Simulation summary

compound; symmetry; functional; result
V3Mn2Ga2; #166; r²SCAN; "nearest neighbours (V–Mn) 2.49 Å; nearest neighbours (Mn–Ga) 2.58 Å"
RbGeClF2; #11; r2SCAN+rVV10; "nearest neighbours (Ge–F) 1.83 Å; nearest neighbours (Ge–Cl) 2.40 Å; nearest neighbours (Rb–F) 2.84 Å"
KLi2PaBr8; C2/m; r2SCAN+rVV10; "nearest neighbours (Li–Br) 2.42 Å; nearest neighbours (Pa–Br) 2.66 Å; nearest neighbours (K–Br) 3.14 Å"
Ti8Cu3Zn; #123; r²SCAN; "nearest neighbours (Ti–Cu) 2.68 Å; nearest neighbours (Ti–Zn) 2.76 Å"
K2LiBS3; #5; r²SCAN; "nearest neighbours (B–S) 1.81 Å; nearest neighbours (Li–S) 2.35 Å; nearest neighbours (K–S) 3.14 Å"
TlFeCr2O8; #12; r2SCAN+U; "nearest neighbours (Cr–O) 1.60 Å; nearest neighbours (Fe–O) 1.98 Å; nearest neighbours (Tl–O) 2.85 Å"
Y3PdPt; #2; r²SCAN; "nearest neighbours (Pd–Pd) 2.81 Å; nearest neighbours (Y–Pt) 2.84 Å"
C7H9NOS; #14; r2SCAN+rVV10; "nearest neighbours (H–N) 1.02 Å; nearest neighbours (C–H) 1.08 Å; nearest neighbours (C–C) 1.39 Å; nearest neighbours (O–S) 1.51 Å"
Au3GeSb; #12; r²SCAN; "nearest neighbours (Au–Ge) 2.53 Å; nearest neighbours (Au–Au) 2.78 Å; nearest neighbours (Au–Sb) 2.79 Å"
Ta4OTe9I4; #15; r2SCAN+rVV10; "nearest neighbours (Ta–O) 1.97 Å; nearest neighbours (Te–Te) 2.72 Å; nearest neighbours (Ta–I) 2.80 Å; nearest neighbours (O–Te) 2.83 Å"
Co5AlO8; #166; r2SCAN+U; "nearest neighbours (Al–O) 1.90 Å; nearest neighbours (Co–O) 1.92 Å"
Ca4ZnTa3N8; #166; r²SCAN; "nearest neighbours (Ta–N) 2.13 Å; nearest neighbours (Zn–N) 2.25 Å; nearest neighbours (Ca–N) 2.37 Å"
Ca4BiI5; #12; r2SCAN+rVV10; "nearest neighbours (Ca–Bi) 3.10 Å; nearest neighbours (Ca–I) 3.13 Å"
Sr2N2Cl; C2/c; r²SCAN; "nearest neighbours (N–N) 1.32 Å; nearest neighbours (Sr–N) 2.37 Å; nearest neighbours (Sr–Cl) 3.06 Å"
VRhPt2; #40; r²SCAN; "nearest neighbours (Pt–Pt) 2.68 Å; nearest neighbours (V–Rh) 2.68 Å"
KBaGdMo3O12; #5; r²SCAN; "nearest neighbours (Mo–O) 1.74 Å; nearest neighbours (Gd–O) 2.34 Å; nearest neighbours (Ba–O) 2.68 Å; nearest neighbours (K–O) 2.71 Å"
V6Au; #148; r²SCAN; "nearest neighbours (V–V) 2.48 Å; nearest neighbours (Au–Au) 2.66 Å"
RbHoS2; R-3m; r2SCAN+rVV10; "nearest neighbours (Ho–S) 2.74 Å; nearest neighbours (Rb–S) 3.29 Å"
SrCa2MgBr8; P2/m; r2SCAN+rVV10; "nearest neighbours (Mg–Br) 2.67 Å; nearest neighbours (Ca–Br) 2.89 Å; nearest neighbours (Sr–Br) 2.99 Å"
Rb3Pm2ErS6; #12; r2SCAN+rVV10; "nearest neighbours (Er–S) 2.75 Å; nearest neighbours (Pm–S) 2.83 Å; nearest neighbours (Rb–S) 3.29 Å"
ordered In0.5Ga0.5Sn; #123; r²SCAN; "nearest neighbours (In–Ga) 3.22 Å; nearest neighbours (Sn–Sn) 3.22 Å"
ZrPtZn5; #123; r²SCAN; "nearest neighbours (Pt–Zn) 2.54 Å; nearest neighbours (Zn–Zn) 2.72 Å; nearest neighbours (Zr–Zn) 2.80 Å"
V12Si3P; #47; r²SCAN; "nearest neighbours (V–V) 2.29 Å; nearest neighbours (V–P) 2.58 Å; nearest neighbours (V–Si) 2.60 Å"
C8H9NO9Zn; #2; r2SCAN+rVV10; "nearest neighbours (H–O) 0.97 Å; nearest neighbours (H–C) 1.08 Å; nearest neighbours (N–O) 1.22 Å; nearest neighbours (C–O) 1.24 Å; nearest neighbours (C–C) 1.38 Å; nearest neighbours (Zn–O) 2.02 Å"